Calculated properties

| Formula | Space group | Case | Theory | Remark | e²qQ/h for ¹⁷O [MHz] | Voronoi atomic spin population ρ [electrons] |
|---|---|---|---|---|---|---|
| monoclinic HfO2 | P21/c | Y on Hf's site next to interstitial Cu, charge -1, spin 1/2, about C1 symmetry, nucleus: O with 4 Hf at 2.10 to 2.32 Å and 1 Cu at 2.19 Å, 2.19 Å from the atom with the most spin | r2SCAN on HSE06 geometries | this charge is never the stable one | 1.36 | 0.076 |
| α-aluminum(III) oxide | - | substitutional rhodium on the aluminum site (RhAl), charge -1, spin 1/2, about C1 symmetry, nucleus: O with 3 Al at 1.82 to 1.98 Å and 1 Rh at 2.07 Å, 2.07 Å from the atom with the most spin | r2SCAN on HSE06 geometries | - | 2.51 | 0.009 |